We ran r²SCAN on IrTl2S2Cl in #11 and found that its energy of formation is -0.60 eV per atom.
When KBaRh4As4 in Cmmm is calculated with r²SCAN, the shear modulus is 38 GPa and the Young's modulus is 96 GPa.